First-principles data

When La2Co4Ge3As [Amm2] is calculated with r2SCAN (remark: without LO-TO splitting), the highest-frequency Γ mode without LO–TO splitting is 272 cm-1.

We ran r2SCAN on LaRhAs [I4_1md] (-1.5% biaxial strain parallel to (001)) (remark: without LO-TO splitting) and found that its highest-frequency Γ mode without LO–TO splitting is 241 cm-1.

When MgSe [P4_2/mnm] is calculated with r2SCAN (remark: without LO-TO splitting), the highest-frequency Γ mode without LO–TO splitting is 316 cm-1.

We ran r2SCAN on monoclinic Cu2SnS3 (P = 3 GPa) (remark: without LO-TO splitting) and found that its highest-frequency Γ mode without LO–TO splitting is 371 cm-1.